Simulation summary

| compound | symmetry | system | theory | remark | result |
|---|---|---|---|---|---|
| reaction Ni(tmeda)Cl2* → NiCl2* + tmeda* on Al/Ni-terminated NiAl(110) | - | tmeda: tetramethylethylenediamine | RPBE//rev-vdW-DF2 | may be bound too weakly, as this method favours another spin; the path may rise further; only an estimate, as no saddle converged | barrier height from the adsorbed reactant to the transition state 0.53 eV; Ea,app (from the gas-phase reactant) 0.45 eV |
| missing oxygen atom near the interface of o-Hf0.5Zr0.5O2(100) on a-SiO2 | - | site bonded to 1 Hf and 2 Zr, 1.8 Å on the orthorhombic Hf0.5Zr0.5O2 side of interface 2 | HSE06 | one site in one model | net magnetic moment (spin only) in charge state 0 0.00 μB; shortest Zr-Zr distance across the vacancy in charge state 0 3.26 Å |
| α-aluminum(III) oxide | #167 | copper substituting for aluminum, lowest formation energy configuration for each q | r²SCAN | the supercell may bias an open shell's anisotropy; not checked against measurements | rate of change of the formation energy with equibiaxial tensile strain in (001), charge -1, Fermi level at the top of the valence band -219 meV/%; rate of change of the formation energy with uniaxial-stress tensile strain along [100], q = -1, Fermi energy at the valence band edge, lowest value over orientations -100 meV/%; strain coefficient of the formation energy (tension positive) for uniaxial loading along [100] with free lateral relaxation, most positive over orientations, charge -1, Fermi level at EV -53 meV/% |
| B + Co system (two neutral atoms in free space) | - | lowest state found, V(r)/(Z_1Z_2e²/4πε_0r) | scalar-relativistic r2SCAN | not checked against measurements | screening function at r = 0.1 Å 0.496; screening function at r = 0.125 Å 0.433; screening function at r = 0.15 Å 0.379; screening function at r = 0.2 Å 0.290; screening function at r = 0.25 Å 0.222; screening function at r = 0.3 Å 0.174 |
| Gd-doped polar orthorhombic Hf0.5Zr0.5O2 (Pca2₁) with Gd on 6.25% of cation sites and charge-compensating vacancies on 1.56% of O sites | - | epitaxially strained to the (111) plane of the polar phase at +2% biaxial strain, in its own lowest-energy orientation, single Hf15Zr15Gd2O63 SQS | HSE06 on r2SCAN+rVV10 geometries | not checked against measurements; 4f levels left out | computed energy gap (counting any defect levels) 4.92 eV |
| the reaction MoO2F* → MoOF* + O* on Mo(110) | - | - | r2SCAN+rVV10//rev-vdW-DF2 | this method puts whole depositions too far uphill | surface reaction energy ΔE, each adsorbate in its own cell -0.43 eV |
| Li + Re system (two neutral atoms in free space) | - | lowest state found, referenced to the free atoms | scalar-relativistic MP2 | not checked against measurements | interatomic potential at 0.125 Å 9387.0 eV; interatomic potential at 0.15 Å 6685.2 eV; interatomic potential at 0.2 Å 3689.0 eV; interatomic potential at 0.25 Å 2238.1 eV; interatomic potential at 0.3 Å 1461.2 eV; interatomic potential at 0.35 Å 999.3 eV |
| amorphous SiO2 film surface with an areal OH density of 4.1/nm² | - | reaction O-[C3H9Si]* + MoF6 → O-MoF5* + [C3H9Si]F at a full inhibitor layer of (dimethylamino)trimethylsilane (bound by SiMe3(NMe2) + H* → SiC3H9* + C2H7N; 2.8 per nm²), at a gas pressure of 10 Pa, in a 1.45 nm² simulation cell | transition-state theory on HSE06-D3(BJ)//r2SCAN+rVV10 | not checked against measurements; one patch of a glass that a learned potential made; the slab has a lower form; with estimated vibrations | base-10 logarithm of the per-site net rate in s⁻¹ at 250 °C, assuming no competing reactions -16.4; base-10 logarithm of the per-site net rate in s⁻¹ at 400 °C, assuming no competing reactions -12.6; base-10 logarithm of the per-site net rate in s⁻¹ at 550 °C, assuming no competing reactions -10.1 |
| amorphous In-Ga-Zn oxide (In:Ga:Zn = 3:1:1) | - | O atom (bonded to 3 In and 1 Ga; 3.20 Å from the defect) at interstitial H (charge -1; as a hydroxyl; nearest metals Zn at 2.5 Å, Ga at 2.5 Å, Zn at 2.5 Å, In at 2.6 Å and In at 2.8 Å) | HSE06 on r2SCAN geometries | such values missed their lab check; a learned potential made the glass; it may ionize in a larger cell; metals trap two of the electrons, and in HSE06 such forms are almost never as stable as charge +1; includes a lasting rearrangement of the glass | ¹⁷O quadrupole coupling constant (C_Q) -2.57 MHz |
| InGaZnO4 in the amorphous phase | - | Zn atom (bonded to 4 O; 3.30 Å from the defect) at an O vacancy (charge 0; the missing O was bonded to 1 In, 1 Ga and 2 Zn; nearest metals Ga at 1.5 Å, Zn at 1.7 Å, In at 2.3 Å, Zn at 2.6 Å and Zn at 3.3 Å) | r²SCAN | not checked against measurements; a learned potential made the glass; with the core hole its sign may differ | Zn 1s BE shift (initial state only) vs. mean Zn BE of the defect-free film 0.14 eV; initial-state zinc 1s core-electron binding energy minus that of the same atom without the defect -0.08 eV |
| Mn + Hf system (two neutral atoms in free space) | - | lowest state found, referenced to the free atoms | scalar-relativistic ωB97M-V | not checked against measurements; lacks spin-orbit coupling, which matters here | interatomic potential at 1 Å 119.9 eV; interatomic potential at 1.1 Å 70.64 eV; interatomic potential at 1.2 Å 41.42 eV; interatomic potential at 1.3 Å 23.93 eV; interatomic potential at 1.4 Å 13.67 eV; interatomic potential at 1.5 Å 7.949 eV |
| Ar + Pb system (two neutral atoms in free space) | - | lowest state found, referenced to the free atoms | scalar-relativistic CCSD(T) | not checked against measurements; lacks spin-orbit coupling, which matters here | interatomic potential at 1 Å 183.2 eV; interatomic potential at 1.1 Å 124.2 eV; interatomic potential at 1.2 Å 85.44 eV; interatomic potential at 1.3 Å 59.23 eV; interatomic potential at 1.4 Å 41.19 eV; interatomic potential at 1.5 Å 28.68 eV |
| gas-phase reaction HfCpCl3 + Si(NH2)(OSiH3)3 → Hf(NH2)CpCl2 + SiCl(OSiH3)3 | - | second reactant: a molecular model of an amino group on oxide; surface modeled: silicon oxynitride | transition-state theory with Eckart tunneling on ωB97M-V//ωB97X-D3(BJ) | not checked against measurements; another of the model's groups binds in the highest saddle, which may lie too low | log₁₀ reaction probability per collision (100 °C, high-pressure limit) -13.4; log₁₀ reaction probability per collision (200 °C, high-pressure limit) -12.7; log₁₀ reaction probability per collision (300 °C, high-pressure limit) -12.2; log₁₀ reaction probability per collision (400 °C, high-pressure limit) -11.8 |
| electron-induced gas-phase heterolytic cleavage of SnCl3(O2CH) to SnCl3⁻ and O2CH⁺ with rearrangement of the cation | - | - | ωB97M-V//ωB97X-D3(BJ) | not checked against measurements | thermodynamic energy threshold E_thr at 0 K 7.01 eV |
| elementary step AlH2Cl* + * → AlH2* + Cl* on Al3Ti(110) with Al termination | - | - | optB88-vdW//rev-vdW-DF2 | the same calculation in rev-vdW-DF2 missed its lab check | barrier height from the adsorbed reactant to the transition state 0.31 eV; Ea,app (from the gas-phase reactant) -1.52 eV |
| SnF4 (001) surface | - | reaction Sn* + 4 F* + 4 SiCl4(g) → Sn vacancy + SnCl4(g) + 4 SiFCl3(g) at a top Sn atom (originally bonded to 6 F), 1.65 nm² supercell | HSE06-D3(BJ)//r2SCAN+rVV10 | r2SCAN+rVV10 missed its lab check on which materials etch | overall reaction energy per removed atom 0.47 eV |
| a single Cu adatom on Ru(0001) with Au in a quarter of its top layer | - | - | r2SCAN+rVV10 | not checked against measurements; the slab's magnetism may be an artefact; the added element's arrangement is assumed | Ed (hopping, easiest direction) 0.358 eV |
| amorphous multicomponent oxide with In, Ga and Zn cations in a mole ratio of 3:1:2 | - | Zn atom (neighbours O at 1.92, 1.98, 2.01 and 2.03 Å; nearest metal Ga at 3.00 Å; 2.03 Å from the defect) at an O vacancy (charge +2; the missing O was bonded to 2 In and 1 Zn; nearest metals Zn at 2.0 Å, In at 2.3 Å, In at 2.6 Å, Ga at 3.2 Å and Zn at 3.3 Å) | r2SCAN ΔSCF | not checked against measurements; a learned potential made the glass; without the cell's charged background, about 0.2 eV higher per unit of positive charge | Zn 2p binding energy relative to the average for zinc in the defect-free film 0.54 eV |
| gaseous HSCH2CH2SH | - | name: 1,2-ethanedithiol | B2GP-PLYP-D3(BJ)//ωB97X-D3(BJ) | - | vertical IE 9.15 eV; adiabatic ionisation energy 8.48 eV |
| Ru + Cd system (two neutral atoms in free space) | - | lowest state found, referenced to the free atoms | scalar-relativistic ωB97M-V | not checked against measurements | interatomic potential at 2.4 Å -0.081 eV; interatomic potential at 2.6 Å -0.348 eV |
| amorphous multicomponent oxide with In, Ga and Zn cations in a mole ratio of 5:1:6 | - | O atom (bonded to 1 In, 1 Ga and 1 Zn; 2.92 Å from the defect) at an O vacancy holding two H (charge 0; as two H on metals; the missing O was bonded to 2 In and 1 Ga; nearest metals Ga at 1.8 Å, In at 2.1 Å, Zn at 3.0 Å, In at 3.2 Å and Zn at 3.4 Å) | r²SCAN | not checked against measurements; a learned potential made the glass; includes a lasting rearrangement of the glass; with the core hole its sign may differ | O 1s BE shift (initial state only) vs. mean O BE of the defect-free film 0.19 eV; initial-state oxygen 1s core-electron binding energy minus that of the same atom without the defect -0.25 eV |
| reaction Co(iPr-amd)2(g) + 2 SiH3N(CH3)2(g) → CoSi2(s) + 2 HN(CH3)2(g) + 2 CH3CCH(g) + 4 CH3CN(g) + C2H4(g) + 7 H2(g) | - | iPr-amd: N,N'-diisopropylacetamidinate | RPBE//rev-vdW-DF2 | this method missed its lab check, putting depositions too far uphill | ΔE_elec of reaction 6.74 eV; Gibbs free energy change at 200 °C for gaseous reactants and products each at 1 bar -3.94 eV; Gibbs free energy change at 300 °C for gaseous reactants and products each at 1 bar -5.83 eV; Gibbs free energy change at 400 °C for gaseous reactants and products each at 1 bar -7.72 eV |
| doubly H-occupied O vacancy in amorphous indium gallium oxide (In/Ga = 3/1) | - | mean of the values at the individual sites | HISS + transition-state theory with r2SCAN prefactors | a learned potential made the glass; not checked against measurements; in r2SCAN it would probably ionise first at some sites | common logarithm of the jump frequency in s⁻¹ for the lowest-barrier H migration step among metal cations, charge state 0, at 100 °C 1.6; common logarithm of the jump frequency in s⁻¹ for the lowest-barrier H migration step among metal cations, charge state 0, at 250 °C 4.9; common logarithm of the jump frequency in s⁻¹ for the lowest-barrier H migration step among metal cations, charge state 0, at 400 °C 6.8 |
| a free-standing (110) film of 10 cation layers cut from rock salt (Fm-3m) MgO | - | 2×2 cell, with 2 × (O added as a peroxide) on each face per 50 Å² cell | r2SCAN+rVV10 | not checked against measurements | surface energy per unit area (mean of both faces, relative to the crystal and free O2 at 0 K) 2.44 J m⁻²; energy relative to the bulk rock salt (Fm-3m) phase and free O2 at 0 K 378.3 meV per cation; reaction energy per O added to the bare film as a peroxide from O2 (negative if favourable) -0.400 eV; magnitude of the vacuum-level offset between the two faces 0.00 eV; ionisation energy change ΔIE from the bare film (bulk band-edge reference, two-face average) 0.21 eV |
| the gas-phase oxidative addition CuCl + HI → CuHClI | - | - | transition-state theory with Eckart tunneling on r2SCAN-D4//ωB97X-D3(BJ) | the same calculation in ωB97M-V missed its lab check on rates; needs a change of spin, so may be far slower; may be far slower at low pressure; a path in another spin may be far faster | log10 of the high-pressure-limit rate constant (cm³ molecule⁻¹ s⁻¹) for the triplet pathway at 100 °C -33.4; log10 of the high-pressure-limit rate constant (cm³ molecule⁻¹ s⁻¹) for the triplet pathway at 200 °C -28.7; log10 of the high-pressure-limit rate constant (cm³ molecule⁻¹ s⁻¹) for the triplet pathway at 300 °C -25.6; log10 of the high-pressure-limit rate constant (cm³ molecule⁻¹ s⁻¹) for the triplet pathway at 400 °C -23.3 |
| N vacancy near the interface of Si3N4 deposited on the polar faces of Al0.25Ga0.75N | - | depth 2.3 Å in a-Si3N4 from interface 2 with the N face (000-1) of Al0.25Ga0.75N, site with 3 Si neighbours | HSE06 | one site in one model; a metastable level; the defect moves or rebonds away from this site; a nearby site is lower; a lower state of another sort isn't counted; not converged with the cell's size; this method missed its lab check; includes rebonding | vertical transition level relative to the valence band maximum of Al0.25Ga0.75N, q = +1 → +2 0.47 eV; configuration coordinate displacement ΔQ for the +2/+1 transition 6.8 amu^½ Å |
| gas-phase reaction CH3CH(CH3)CH3 → CH3C(CH2)CH3 + H2 | - | - | ωB97M-V//PBE0-D3(BJ) | not checked against measurements | reaction enthalpy ΔrH at T = 298 K 121.8 kJ mol⁻¹ |
| [Pd(C3H4N2)(H2O)3]2+ cation in aqueous media | - | square planar, singlet, ligand bound by 1 ring N, protonated at ring N; ligand, in any protonation state: imidazole | B3LYP-D4/C-PCM with no outer waters | - | largest harmonic wavenumber 3777 cm⁻¹ |
| gas-phase dissociation W(tBu)F5⁺ (in loosely held pieces) → WF5⁺ + tBu | - | - | ωB97M-V//ωB97X-D3(BJ) | not checked against measurements | 0 K dissociation energy 2.91 eV |
| gaseous ScCl2(SMe)⁻ | - | doublet, anion of: dichloro(methanethiolato)scandium | ωB97X-D3(BJ) | - | ZPE correction 1.108 eV; harmonic wavenumber of the lowest-frequency vibration 29 cm⁻¹; largest harmonic wavenumber 3130 cm⁻¹ |
| amorphous In-Zn oxide (In:Zn = 1:1) | - | Zn atom (bonded to 4 O; to 5 O without the defect; 2.38 Å from the defect) at interstitial H (charge +1; as a hydroxyl; nearest metals Zn at 2.4 Å, In at 2.5 Å, Zn at 2.6 Å, In at 2.7 Å and Zn at 2.7 Å) | LAK on r2SCAN geometries | such values missed their lab check; a learned potential made the glass; includes a lasting rearrangement of the glass | ⁶⁷Zn quadrupole coupling constant (C_Q) 12.2 MHz |
| aqueous oxidation of the Si-Si bond of SiH3-SiH3 (a cluster model of silicon) by HO2⁻ | - | 3 additional explicit water molecules, 1 M etchant, stepwise oxidation | LC-ωPBE-D3(BJ)/SMD//B3LYP-D4 | this method missed its lab check | Gibbs free energy barrier at 25 °C (largest rise from the reactants or any preceding minimum) 73.3 kJ mol⁻¹; common logarithm of the transition-state theory (TST) rate per bond per second in 1 molar etchant at 25 °C 0.0 |